formula & space group & case & theory & remark & result \\
\hline
hafnium germanide (HfGe) & Pnma & P in an interstitial position & r²SCAN & - & binding energy of one added P atom -2.86 eV; volume that one added P atom takes up 23.0 Å³; change of the cell's net moment with one P atom added 0.00 μB \\
hafnium niobium carbide (HfNbC) & Pmn2$_1$ & P in an interstitial position & r²SCAN & with the framework broken & binding energy of one added P atom 0.57 eV \\
InGa7Sb8 & F-43m & interstitial P & r2SCAN+rVV10 & with the framework broken & binding energy of one added P atom -2.57 eV \\
barium iron uranium oxide (Ba$_2$FeUO$_6$) & Fm$\bar{3}$m & P in an interstitial position & r2SCAN+U & - & binding energy of one added P atom -2.10 eV; volume that one added P atom takes up 49.5 Å³; change of the cell's net moment with one P atom added -3 μB \\
δ′-niobium(III) nitride & - & P in an interstitial position & r²SCAN & with one N atom pushed out of its site & binding energy of one added P atom -7.28 eV; volume that one added P atom takes up 19.9 Å³ \\
barium lanthanum iron oxide (Ba$_6$La$_2$Fe$_4$O$_{15}$) & Cc & P in an interstitial position & r2SCAN+U & with the framework broken & binding energy of one added P atom -1.51 eV \\